crystal & symmetry & system & functional & remark & result \\
\hline
2H-AlN & - & native aluminum interstitial, spin magnetic moments of 0 and 1 μB in charge states +3 and +2, respectively, metastable in charge state +2 & HISS & one charge is never the lowest (negative U) & mass-weighted displacement ΔQ between the charge states (+3/+2) 5.33 amu^½ Å; largest displacement of an atom between the charge states (+3/+2) 0.65 Å \\
unsupported 6-cation-layer ZrO$_2$ ($\bar{1}$11) slab cleaved from the monoclinic P21/c phase & - & H$_2$O coverage of 2 per face, 2 Gd in place of Zr and 1 missing O per 44 Å² cell, dopants in the second cation plane from the surface & one-shot HSE06 on r2SCAN+rVV10 orbitals and geometries & not checked against measurements; sensitive to the arrangement of H; the k-mesh can miss a band edge; 4f levels left out & ionisation energy (face near the dopants) 6.96 eV; ionisation energy (far face) 7.35 eV; electron affinity (face near the dopants) 1.51 eV; electron affinity (far face) 1.90 eV; calculated band gap (counting any surface states) 5.44 eV \\
bare cubic TaN(100), distorted & - & surface Ta atom (bonded to 4 N, and to Cl of the adsorbate; 0.7 Å below the adsorbate-free surface's top heavy atom) beside reacted SiCl2 (split into ClSi (on N and Ta) and Cl (on Ta)), coverage 0.65 per nm² & r2SCAN on r2SCAN+rVV10 geometries & the thin slab distorts; the surface is metastable, as it has a lower form; includes a rearrangement of the slab; other products may be lower & Bader charge of Ta (ground state) 1.57 e; Bader charge of Ta (with the core hole, counting its charge) 1.04 e \\
In-Ga-O in the amorphous phase (In:Ga at. ratio 1:2) & - & In atom (bonded to 4 O; to 5 O without the defect; 2.51 Å from the defect) at an O vacancy (charge +2; the missing O was bonded to 1 In and 2 Ga; nearest metals Ga at 2.4 Å, In at 2.5 Å, Ga at 2.5 Å, In at 3.1 Å and Ga at 3.6 Å) & r²SCAN & not checked against measurements; a learned potential made the glass; includes a lasting rearrangement of the glass; without the cell's charged background, about 0.2 eV higher per unit of positive charge; with the core hole its sign may differ & initial-state In 1s binding-energy shift (relative to its element's mean in the defect-free film) 0.23 eV; initial-state In 1s binding-energy shift (relative to the same atom without the defect) -0.01 eV \\
tetragonal HfSiO$_4$ & I4$_1$/amd, tetragonal & copper substitutional on hafnium, charge -2, spin 1/2, about C2v symmetry, nucleus: O with 1 Si at 1.62 Å, 1 Cu at 2.06 Å and 1 Hf at 2.19 Å, 2.06 Å from the atom with the most spin, mean of 2 alike & HSE & - & isotropic ¹⁷O hyperfine coupling a -45.5 MHz; axial ¹⁷O hyperfine coupling b (A∥ = a + 2b) -6.80 MHz; quadrupole coupling eQVzz/h of ¹⁷O 3.50 MHz; field-gradient asymmetry η 0.87; net spin on the atom (in its Voronoi cell) 0.037 electrons; net s spin on the atom (in its PAW sphere) 0.005 electrons \\
α-In$_2$Se$_3$-type Ga$_2$SSe$_2$ monolayer ordered S-Ga-Se-Ga-Se upward & - & polar start, lower cation fourfold and upper cation sixfold coordinated, relaxed & r²SCAN & not checked against measurements & valence band maximum relative to the vacuum above -6.234 eV; conduction band minimum relative to the vacuum above -5.138 eV \\
Si2N2O & Cmc21 & Bi on Si's site, charge -2, spin 1/2, about C1 symmetry, nucleus: N with 3 Si at 1.72 to 1.74 Å, 3.18 Å from the atom with the most spin & HSE & this charge is never the stable one & net p spin on the atom (in its PAW sphere) 0.024 electrons \\
an intermediate of the gas-phase ligand exchange RhHF5 + SiH4 → RhH2F4 + SiH3F & - & quartet, whose only reacting bonds are the old Rh-F and the new Si-F & ωB97M-V//ωB97X-D3(BJ) & not checked against measurements; a species has a lower, rearranged form & enthalpy at 298 K relative to the separated reactants -244.0 kJ/mol \\
the reaction 3 Hf(N(CH3)2)4(g) + 4 NH3(g) → Hf3N4(s) + 12 CH3NCH2(g) + 12 H2(g) & - & - & r2SCAN+rVV10//rev-vdW-DF2 & this method missed its lab check, putting depositions too far uphill & electronic reaction energy 12.87 eV; reaction free energy with each gas at 1 bar (200 °C) -0.83 eV; reaction free energy with each gas at 1 bar (300 °C) -3.01 eV; reaction free energy with each gas at 1 bar (400 °C) -5.23 eV \\
amorphous Y2Si2O7 & - & reaction Si-O + NH3 → Si-NH2 + H-O of one molecule with one Si-O bond, at one 1.64 Å bond picked as typical, with the attacked Si bonded to 4 O, and the leaving O to 2 Si and 1 Y at angles of 101° and 121° to the bond & transition-state theory on r2SCAN+rVV10 & not checked against measurements; a learned potential made the glass; other bonds change too; the search is unsure in glasses with a metal; the highest of 2 saddles; rough, as the saddle's unstable mode wasn't resolved; no tunnelling or back reaction & log10 of the rate constant in s⁻¹ (once the molecule is beside the bond, 400 °C) 11.5; log10 of the rate constant in s⁻¹ (once the molecule is beside the bond, 900 °C) 12.2 \\
polar o-phase (Pca21) HfO$_2$ (111) film with 6 layers of metal ions and vacuum on both sides & - & polar axis c, with 1 × (OH⁻ added on the positive face and H⁺ added on the negative face), doped with 1 Al for Hf and 1 interstitial H per 45 Å² cell, dopants in the outermost cation layer at the polarization's negative face & r2SCAN+rVV10 & this method missed its lab check; includes a lasting rearrangement of the host & segregation energy from the film's middle (negative if favorable) -1.249 eV per Al \\
Nb_4 cluster on the clean RuAl(110) surface & - & non-reacted adsorption configuration & GGA-PBEsol & the same calculation in r2SCAN+rVV10 missed its lab check & energy of the heaped or upright form less the flat-lying form 2.14 eV \\
OH-terminated amorphous HfO$_2$ (6.7 OH nm⁻²) & - & C atom (in C7H11HfN; bonded to 3 H and N; one of 2 alike) of the adsorbed product of the step O-H* + O-Hf(C5H5)(NMe2)2* → (O)2Hf(C5H5)(NMe2)* + HNMe2 (earlier: HfCp(NMe2)3 binds at O-H and loses NMe2 as HNMe2), adsorbed at an areal density of 0.84/nm² & r2SCAN on r2SCAN+rVV10 geometries & one small patch, and a learned potential made the glass; the product may have lower forms & Bader charge of C (ground state) 0.30 e; Bader charge of C (with the core hole, counting its charge) -0.79 e; adsorbate's gain of Bader electrons with the core hole (which overstates the charge transfer) 0.13; range of the initial-state C 1s shifts over the like atoms (highest less lowest) 0.16 eV \\
H_i defect in amorphous In-Sn-Zn oxide, cation ratio In:Sn:Zn = 3:1:2 & - & average over sites & HSE & a learned potential made the glass; not checked against measurements; some of its traps are shallow in r2SCAN, and may ionise in a larger cell & energy as a hydroxyl beside two trapped electrons less that as a hydride (charge -1) -0.62 eV \\
thermal ALD of TiSi$_2$ on Si/Ti-terminated C54-TiSi$_2$(131) (axes a < b < c) from Ti(CH$_3$)Cl$_3$, then SiH$_3$Cl & - & doses: 10 Pa for 2 s then 100 Pa for 10 s, with 5 s purges & a mean-field microkinetic model on rev-vdW-DF2 (worse than guessing on published processes) & this model missed its lab check; growth from the precursor alone may be false; the model has no sink for the precursor's carbon, so any that stays limits growth; saturation is unsure, as dense layers rebuild the surface; no growth of TiSi2, with solid SiC favoured; that may be false, as this functional puts deposition too far uphill & net Si growth per cycle (400 °C) 0.00 atoms/nm²; net Ti growth per cycle (400 °C) 0.00 atoms/nm² \\
ordered Hf$_{0.5}$Zr$_{0.5}$O$_2$ & Pc, monoclinic & yttrium–nitrogen defect pair (Y$_{\mathrm{Hf}}$–N$_{\mathrm{O}}$), polar orthorhombic phase, Hf and Zr in alternate (001) planes, charge +3, spin 1/2, on the O site with 2 Hf and 1 Zr at a mean 2.11 Å, about C1 symmetry, nucleus: O with 1 N at 1.33 Å, 2 Zr at 2.24 to 2.27 Å and 1 Hf at 2.70 Å, 1.33 Å from the atom with the most spin & HSE & - & isotropic ¹⁷O hyperfine coupling a -22.9 MHz; axial ¹⁷O hyperfine coupling b (A∥ = a + 2b) -38.6 MHz; quadrupole coupling eQVzz/h of ¹⁷O -11.6 MHz; field-gradient asymmetry η 0.55; net spin on the atom (in its Voronoi cell) 0.209 electrons; net s spin on the atom (in its PAW sphere) 0.004 electrons \\
Q³ α-cristobalite SiO$_2$(101) surface (4.9 SiOH nm⁻²) & - & band of the O-H stretch of hydrogen-bonded OH bonded to Si (the higher in wavenumber of 2 such; one mode per cell) at the reacting site after the step O-HfCl3* + HCOOH → O-HfCl2(O2CH)* + HCl (earlier: HfCl4 binds at O-H and loses Cl as HCl), 1.6 nm² supercell & GGA-PBEsol & such values missed their lab check in r2SCAN+rVV10; another conformer than in r2SCAN+rVV10; the product may have lower forms & harmonic wavenumber 3474 cm-1 \\
charge-compensated Y/Si co-doped polar orthorhombic ZrO$_2$ (Pca2_1) with Y on 12.5% and Si on 6.25% of cation sites and vacancies on 3.12% of O sites & - & stress-free, one Zr$_{26}$Y$_4$Si$_2$O$_{62}$ SQS, monodomain, 1 = long axis, 3 = polarization direction with fluorite as the nonpolar reference & LDA & not checked against measurements; the polar phase is strongly distorted & elastic constant C44 57 GPa; elastic constant C55 59 GPa; elastic constant C66 79 GPa \\
V_As near the HfO$_2$/GaAs(110) interface & - & d = 7.1 Å from interface 1 on the GaAs side, upper GaAs (110) face contacting HfO$_2$, 4×Ga coordination & HSE & one site in one model; one charge is only metastable; this method missed its lab check & transition level above valence band of amorphous HfO2 (+2/+1) 3.08 eV; transition level below conduction band of amorphous HfO2 (+2/+1) 2.48 eV \\
silicon-rich amorphous SiN:H containing 13 at.% hydrogen (modeled as Si$_{52}$N$_{56}$H$_{16}$) & - & reaction Si-H + NH3 → Si-NH2 + H2 of one molecule with one Si-H bond, at one 1.48 Å bond picked as typical, with the attacked Si bonded to H at 1.48, N at 1.75, N at 1.76 and Si at 2.25 Å, and the leaving H to 1 Si & r2SCAN on r2SCAN+rVV10 geometries & not checked against measurements; the glass is a bond-switching model & energy of the molecule beside the bond before it reacts (relative to the free gas and the empty glass) -0.11 eV \\
hexagonal Pd$_2$Si & P$\bar{6}$2m, hexagonal & platinum impurity atoms dissolved, chemical-potential range limited by precipitation of the pure elements or by vacancies forming spontaneously, without other compounds as competing phases & optB86b-vdW on r2SCAN geometries & not checked against measurements; this route is in doubt & equilibrium activation energy of diffusion as an interstitial, from its most stable site (Pd-rich) 2.01 eV; equilibrium activation energy of diffusion as an interstitial, from its most stable site (Si-rich) 3.02 eV \\
β-Ga2O3 & C2/m & K on Ga's site, charge +2, spin 2, on the Ga site with 4 O at a mean 1.84 Å, about C1 symmetry, nucleus: K with 5 O at 2.23 to 3.12 Å, part of the defect, 2.23 Å from the atom with the most spin & r2SCAN on HSE06 geometries & a lower, rearranged state exists; the ground state is unsure & quadrupole coupling eQVzz/h of ³⁹K 3.24 MHz; net spin on the atom (in its Voronoi cell) 0.076 electrons \\
anatase (TiO$_2$) & - & hydrogen–yttrium defect pair (H$_{\mathrm{i}}$–Y$_{\mathrm{Ti}}$), charge +1, spin 1/2, about Cs symmetry, nucleus: Y with 6 O at 2.14 to 2.34 Å, part of the defect, 2.34 Å from the atom with the most spin & HSE & a lower, rearranged state exists & net spin on the atom (in its Voronoi cell) -0.002 electrons; net s spin on the atom (in its PAW sphere) -0.001 electrons; net p spin on the atom (in its PAW sphere) -0.002 electrons; net d spin on the atom (in its PAW sphere) -0.003 electrons \\
gaseous Mo(O)Et & - & name: ethyloxomolybdenum & G0W0@ωB97X-D3(BJ)//ωB97X-D3(BJ) & not checked against measurements & binding energy of occupied level 13 (counted from the highest, with levels of like energy grouped) 15.7 eV; binding energy of occupied level 14 (counted from the highest, with levels of like energy grouped) 16.2 eV; binding energy of occupied level 15 (counted from the highest, with levels of like energy grouped) 20.6 eV; binding energy of occupied level 16 (counted from the highest, with levels of like energy grouped) 24.8 eV; binding energy of occupied level 17 (counted from the highest, with levels of like energy grouped) 27.0 eV \\